With r2SCAN, we obtain for BaAuAlSn2 (I4mm) a worst-axis resistivity scaling figure of merit ρ_0 × λ of 29.2 ×10⁻¹⁶ Ω m².
Calculations on orthorhombic CsSm2CuS4 (Cmcm) with r²SCAN+rVV10 yield a conduction-band density-of-states effective mass of 0.80 m0, a N_c at 300 K of 1.8e+19 cm^-3, a spacing of the two lowest CBs of 0.01 eV, a hole effective mass m_p* of 2.3 m0, a m_dh* of 4.3 m0 and a valence-band effective DOS at 300 K of 2.2e+20 cm^-3.
With r2SCAN, we obtain for tetragonal Au5GeSb4 (I4/mmm) an average net Bader charge per Au atom of -0.56 e, an average net Bader charge per Ge atom of 0.48 e and an average net Bader charge per Sb atom of 0.58 e.
With r2SCAN, we obtain for Sc3NiPd2Ga3 (P-62m) an average net Bader charge per Sc atom of 1.59 e, an average net Bader charge per Ni atom of -0.86 e, an average net Bader charge per Pd atom of -1.51 e and an average net Bader charge per Ga atom of -0.30 e.
With r2SCAN, we obtain for SrAl2Ge2O8 (C2/c) an average net Bader charge per Sr atom of 1.71 e, an average net Bader charge per Al atom of 2.57 e, an average net Bader charge per Ge atom of 2.51 e and an average net Bader charge per O atom of -1.49 e.
Calculations on A15 Mo3Sn with r2SCAN yield an imaginary part of the dielectric constant due to interband transitions at 0.5 eV of 62, an imaginary part of the dielectric constant due to interband transitions at 0.75 eV of 43, an imaginary part of the dielectric constant due to interband transitions at 1 eV of 26, an imaginary part of the dielectric constant due to interband transitions at 1.25 eV of 22, an imaginary part of the dielectric constant due to interband transitions at 1.5 eV of 29 and an imaginary part of the dielectric constant due to interband transitions at 2 eV of 33.
With r²SCAN+rVV10, we obtain for Na2YPaTe4 (P2/m) a V/N of 31.3 Å³/atom.
Calculations on orthorhombic K2TeSe2 (Cmc21) with r²SCAN+rVV10 yield a zz component of the Te electric-field-gradient tensor in its principal axis system of -94.8 ×10²¹ V/m², a η_Q(Te) of 0.21, a zz component of the Se electric-field-gradient tensor in its principal axis system of 45.5 ×10²¹ V/m² and a η_Q(Se) of 0.12.
With r2SCAN, we obtain for Sr2PdIn3 (P63/mmc) a hyperbolic window width of 0.00 eV and an absorptive part ε_2 of the interband dielectric function averaged from 800 to 2500 nm of 35.
With r2SCAN, we obtain for orthorhombic ordered Hf0.5Ti0.5 (Cmcm) an average net Bader charge per Hf atom of 0.04 e and an average net Bader charge per Ti atom of -0.04 e.
With r2SCAN, we obtain for cubic Cr3Ga (Fm-3m) a position of the reflectivity dip of 550 nm and a R at the reflectance dip of 43 %.
Calculations on monoclinic Cs3Eu(AsO4)2 (P21/m) with r2SCAN yield an absolute difference between majority- and minority-spin VBM energies of 0.26 eV and a width of the fully spin-polarized energy window above the CBM of 3.84 eV.
With r²SCAN+rVV10, we obtain for monoclinic Ba6Po5Se (C2/m) an average net Bader charge per Ba atom of 1.39 e, an average net Bader charge per Po atom of -1.37 e and an average net Bader charge per Se atom of -1.47 e.
Calculations on rhombohedral BaZrF6 (R-3m) with HSE06 yield a calculated min. direct gap of 8.79 eV and a bandgap calculated with spin–orbit coupling (SOC) of 8.78 eV.
With r2SCAN, we obtain for monoclinic TlIn3S5 (C2/m) a second-order elastic constant C44 of 9.3 GPa, a second-order elastic constant C55 of 22.3 GPa, a second-order elastic constant C66 of 18.2 GPa, a second-order elastic constant C15 of -4.2 GPa, a second-order elastic constant C25 of -7.1 GPa and a second-order elastic constant C35 of -11.2 GPa.
Calculations on ScCu5Ga2 (P4/mmm) with r2SCAN yield a hyperbolic window width of 0.00 eV and an absorptive part ε_2 of the interband dielectric function averaged from 800 to 2500 nm of 40.